Computed values

Compound  Symmetry  System  Theory  Result
Zn2SeS  P-4m2  2 + 2 superlattice  DFT (PBEsol)  atomic volume 20.7 Å³ per atom
WIr3  Pm-3m  -  hybrid DFT (HSE06)  electronic density of states near the Fermi level (within about 0.2 eV) 0.531 states/eV per atom; average electron speed at the Fermi level 5.446 10⁵ m/s